ZrTiNi2Ge4 (P4mm) / hybrid DFT (HSE06) / density of states within about 0.4 eV of the Fermi level 0.458 states/eV per atom
Ga3AlN3As (Pm) / EV93 / density of states within about 0.4 eV of the Fermi level 0.041 states/eV per atom
LaRh6Si3Sb (P-6m2), Ge substituting for Si, 1 in 9 / DFT-PBEsol / density of states within about 0.4 eV of the Fermi level 0.414 states/eV per atom
CeCr2CSi2 (P4/mmm) / v2-sregTM / density of states within about 0.4 eV of the Fermi level 1.152 states/eV per atom